Ba2BiInS5 (Cmc21), (021) surface by r2SCAN+rVV10 => γ_surf 0.68 J m⁻²
(211) Cd₂GeTe₄ surface (P4̄2m) by r2SCAN+rVV10 (remark: may be polar) => γ_surf 0.49 J m⁻²
(100) Ge₂Si surface (I4/mmm) by r2SCAN => γ_surf 0.90 J m⁻²
(001) AsSiTi surface (P4/nmm) by PBEsol => γ_surf 0.98 J m⁻²
TiO₂ (titania) (Pbca), (001) face by r2SCAN => γ_surf 1.16 J m⁻²; vs measured: TiO2 (rutile, P42/mnm): mean surface energy = 2.2 J/m² (calorimetry)
Ti2MoTe2S4 (R-3m), (0001) surface by r2SCAN+rVV10 => γ_surf 0.18 J m⁻²
(121) intermetallic YZn₂ surface (Imma) by r2SCAN => γ_surf 1.21 J m⁻²
(011̄2) A-lanthana surface by r2SCAN => γ_surf 0.87 J m⁻²
(101̄1) AlCaMgN₄P surface (P3₁) by r2SCAN (remark: may be polar) => γ_surf 2.06 J m⁻²
Ca8Ga12O25(O2) (R3m), (21-31) surface by r2SCAN => γ_surf 1.23 J m⁻²
cesium telluride Cs₂Te₂ (Pbam), (021) face by r2SCAN+rVV10 => γ_surf 0.29 J m⁻²
(100) Ge₆In₁₄PdS₂₈ surface (P1) by r2SCAN => γ_surf 0.36 J m⁻²
(001) ordered Ba₀.₅Sr₀.₅Te surface (P4/mmm) by r2SCAN+rVV10 => γ_surf 0.40 J m⁻²
HfPt5Si (P4/mmm), (111) surface by r2SCAN => γ_surf 2.05 J m⁻²
Zr2Fe2GeSi (P-6), (11-22) surface by r2SCAN => γ_surf 1.91 J m⁻²
(0001) BiGeO₆Sb surface (P312) by r2SCAN (remark: may be polar) => γ_surf 2.44 J m⁻²
beryllium nickel selenide Be₁₁NiSe₁₂ (Fdd2), (311) face by r2SCAN (remark: perhaps lowered by a distortion) => γ_surf 0.19 J m⁻²
Sr₃Ga₂Ge₄O₁₄ (strontium gallium germanate) (P321), (101̄0) face by PBEsol => γ_surf 1.08 J m⁻²
TaNi2Ir (Cmcm), (110) surface, no spin by r2SCAN => γ_surf 2.58 J m⁻²
(010) CuGdHg₆S₈Se₈Zn₈ surface (Cm) by r2SCAN+rVV10 => γ_surf 0.53 J m⁻²
(111) high-temperature lanthanum borate surface by r2SCAN => γ_surf 0.86 J m⁻²
TiPt5Al (P4/mmm), (112) surface by r2SCAN => γ_surf 1.95 J m⁻²
(0001) intermetallic Sc₂Os₃Al surface (P6₃/mmc) by r2SCAN => γ_surf 1.96 J m⁻²
bismuth hafnium zirconium oxide BiHf₄Zr₃O₁₆ (P1), (001) face by r2SCAN => γ_surf 1.17 J m⁻²
radium tin arsenide RaSnAs₂ (I4/mcm), (112) face by r2SCAN+rVV10 => γ_surf 0.62 J m⁻²
Li2ZrTeO6 (R3), (11-26) surface by r2SCAN => γ_surf 1.43 J m⁻²
(022̄1) intermetallic Mg₂Ni₃Pt surface (R3̄m) by r2SCAN => γ_surf 1.71 J m⁻²
HgIn14Ge6S28 (P-1), (010) surface by r2SCAN => γ_surf 0.29 J m⁻²
HgScO2 (C2/m), (100) surface by r2SCAN => γ_surf 0.68 J m⁻²
lithium lanthanum tin telluride LiLa₃SnTe₃ (Cc), (010) face by r2SCAN+rVV10 => γ_surf 0.81 J m⁻²
Ta3VN4 (P-6m2), (21-30) surface by r2SCAN => γ_surf 3.08 J m⁻²
barium silver nitride Ba₃AgN (Pm3̄m), (210) face by PBEsol (remark: perhaps lowered by a distortion) => γ_surf 0.28 J m⁻²